{"formula": "PtVGeSi", "sg": "Pm, No. 6", "xc": "PET-OMat-S (machine-learned potential)", "remark": "without LO-TO splitting", "top zone-centre optical mode [cm^-1]": 403}
{"formula": "ordered WS0.5Se0.5Te", "sg": "P3m1, No. 156", "case": "+1.5% biaxial strain in the (0001) plane", "xc": "SevenNet-0+D3(BJ) (machine-learned potential)", "strain energy [meV per atom]": 4.670, "direction-averaged in-plane stress σ_ip (positive for tension) [GPa]": 2.314}